Simulation summary

formula & system & functional & remark & result \\
\hline
free-standing HfO2 slab (parent phase: monoclinic P21/c, orientation: (-111), cation layers: 6) & 2×1 cell, bare, doped with 2 Y for Hf and 1 O vacancy per 87 Å² cell, dopants in the outermost cation layer & LDA on r2SCAN+rVV10 geometries & not checked against measurements & E_sol (from bixbyite Y2O3, releasing m-HfO2) -0.519 eV per Y; Δ(E_vac,near − E_vac,far) on doping (faces near to and far from the dopants) -0.52 eV \\
freestanding ZrO2 membrane with (101) faces and 6 cation layers, derived from the tetragonal P42/nmc polymorph & indexed on a 3.6 × 3.6 × 5.2 Å cell, bare, doped with 1 Y for Zr and 1 interstitial H per 45 Å² cell, dopants in the middle layers & PBEsol on r2SCAN+rVV10 geometries & not checked against measurements; the doped film is only metastable & energy of solution with bixbyite Y2O3 and H2O as reactants and monoclinic ZrO2 as product 0.148 eV per Y; doping-induced change in vacuum-level offset (absolute value) 0.30 eV \\
a free-standing (-111) film of 6 cation layers cut from monoclinic (P21/c) Hf0.5Zr0.5O2 & Hf and Zr in alternate planes, bare, doped with 1 Y for Hf and 1 interstitial H per 44 Å² cell, dopants in the second cation layer & LDA on r2SCAN+rVV10 geometries & not checked against measurements & energy of solution with bixbyite Y2O3 and H2O as reactants and monoclinic HfO2 as product -0.230 eV per Y; Δ(E_vac,near − E_vac,far) on doping (faces near to and far from the dopants) 0.08 eV \\
6-cation-layer rutile (P42/mnm) TiO2(110) slab in vacuum & 2×1 cell, bare, doped with 1 Y for Ti and 1 interstitial H per 38 Å² cell, dopants in the second cation layer & LDA on r2SCAN+rVV10 geometries & not checked against measurements & solution energy (taking up bixbyite Y2O3 and H2O and giving off rutile TiO2) 0.308 eV per Y; Δ(E_vac,near − E_vac,far) on doping (faces near to and far from the dopants) 0.22 eV \\
a free-standing (0001) film of 7 cation layers cut from wurtzite (P63mc) AlN & 2×2 cell, with 3 × (OH⁻ added on the positive face and H⁺ added on the negative face), doped with 1 Y for Al per 33 Å² cell, dopants in the outermost cation layer at the polarization's positive face & r2SCAN+rVV10 & not checked against measurements; includes a lasting rearrangement of the host & solution energy (taking up rock-salt YN and giving off wurtzite AlN) -1.108 eV per Y \\